r²SCAN+D3(BJ) run on Nb₄ZnSnC₂ [P6̄m2], (112̄0) slab, 6.3 Å film finished: work function φ = 3.71 eV
MS1 run on Nb₂ZnAl₃ [P6₃/mmc], (101̄0) slab, 13.3 Å film finished: work function φ = 4.14 eV
GGA-PBEsol run on MnFe2Ni [P3m1], (11-20) surface, 6.1 Å film (remark: doubtful: the cells may differ in a second way, such as a distortion that only some of them made, so their differences needn't come from the stated change) finished: work function φ = 4.09 eV
HSE06 hybrid DFT run on ScZrRuGa [P4mm], (1 1 0) slab, 6.9 Å film finished: work function φ = 4.20 eV
r²SCAN+rVV10 run on Ni₄CuSe₈ [F4̄3m], (0 0 1) slab, 9.9 Å film finished: work function φ = 5.39 eV
r²SCAN+D3(BJ) run on Sc₃Pd₂Zn₃ [P6̄2m], (101̄0) slab, 11.9 Å film finished: work function φ = 3.46 eV
BEEF-vdW run on FeGeOSe [Pca21], sheet, 1 layer (remark: not the ground state) finished: work function φ = 4.58 eV
GGA-PBEsol run on Hf₂GaC [R3̄m], (112̄0) slab, 8.1 Å film finished: work function φ = 3.38 eV
HSE03 run on RaMnSbF [P4/nmm], (100) surface, 9.0 Å film (remark: not the ground state; doubtful) finished: work function φ = 2.50 eV
DFT-LDA run on TiAl₃ (titanium trialuminide), (111) slab, about 9 Å thick, with Pt for the outermost Al finished: work function φ = 4.72 eV
GGA-PBEsol run on Mg₆La₂Ge₃, (101̄0) slab, about 7 Å thick (on the ordered crystal's own axes), with Si for the outermost Ge finished: work function φ = 3.75 eV
optB88-vdW run on Mg2PdSn2, (101) film, about 9 Å thick (on the ordered crystal's own axes), with In for the outermost Mg finished: work function φ = 4.30 eV
DFT-LDA run on MgIrO₄ [P2₁/c], (0 0 1) slab, 5.0 Å film finished: work function φ = 5.72 eV
HISS run on RhGaO₄ [I4₁md], (1 0 0) slab, 9.5 Å film finished: work function φ = 7.98 eV
GGA-PBEsol run on Pd₂Te₃, (101̄0) slab, about 11 Å thick finished: work function φ = 4.75 eV
DFT-LDA run on LiCrBr4, neutral Cr-on-Li antisite in a sheet, 36-atom cell finished: work function φ = 5.36 eV
r²SCAN+SOC run on Ta₅Rh [Cmmm], (0 1 0) slab, 6.8 Å film finished: work function φ = 4.81 eV
r2SCAN meta-GGA run on Ti₄CoSn [P4/mcc], (1 0 1) slab, 6.0 Å film finished: work function φ = 3.99 eV
v2-sregTM run on ZrAu₂Al₂ [P4/nmm], (1 0 0) slab, 4.1 Å film finished: work function φ = 4.27 eV
HSE06 hybrid DFT run on Y₂Co₂Zn [Immm], (1 0 0) slab, 6.1 Å film finished: work function φ = 3.43 eV
r²SCAN+D4 run on Ag₈Al [I4/mmm], (1 0 0) slab, 4.3 Å film (remark: doubtful) finished: work function φ = 4.15 eV
GGA-PBEsol run on V₃Mo₂Rh [P4/mmm], (1 0 1) slab, 11.5 Å film finished: work function φ = 3.76 eV
GGA-PBEsol run on Zr2ZnC [Cmcm], (001) surface, 4.5 Å film finished: work function φ = 3.44 eV
HSE06 hybrid DFT run on IrCu₈ [I4/mmm], (1 0 0) slab, 7.6 Å film finished: work function φ = 4.27 eV